First-principles data

Within r2SCAN meta-GGA, interstitial B in cubic Y2O3 (Ia-3) (remark: this charge state isn't settled) is found to have a distance from the B atom to its nearest neighbour, O (charge -2) of 1.43 Å and a distance from the B atom to its nearest neighbour, O (charge -3) of 1.49 Å.
Within r2SCAN meta-GGA, a B-for-O substitution in cubic lanthanum oxide (No. 206) is found to have a distance from the B atom to its nearest neighbour, O (charge +2) of 1.39 Å, a displacement of the B atom from the lattice site (charge +2) of 2.51 Å, a distance from the B atom to its nearest neighbour, O (charge 0) of 1.44 Å, a displacement of the B atom from the lattice site (charge 0) of 1.93 Å, a distance from the B atom to its nearest neighbour, O (charge -1) of 1.55 Å and a displacement of the B atom from the lattice site (charge -1) of 1.92 Å.
Within DD-RSH-CAM, a B-for-Zr substitution in lead zirconate (PbZrO$_{3}$) (No. 55) (remark: this charge state isn't settled) is found to have a distance from the B atom to its nearest neighbour, O (charge +1) of 1.38 Å, a displacement of the B atom from the lattice site (charge +1) of 1.19 Å, a distance from the B atom to its nearest neighbour, O (charge -1) of 1.38 Å, a displacement of the B atom from the lattice site (charge -1) of 1.12 Å, a distance from the B atom to its nearest neighbour, O (charge -5) of 1.35 Å and a displacement of the B atom from the lattice site (charge -5) of 1.37 Å.
B on Sr's site in Aurivillius-phase SrBi2Ta2O9 (Cmc21) was studied in r2SCAN meta-GGA, where its distance from the B atom to its nearest neighbour, O (charge +1) equals 1.37 Å and its displacement of the B atom from the lattice site (charge +1) equals 1.59 Å.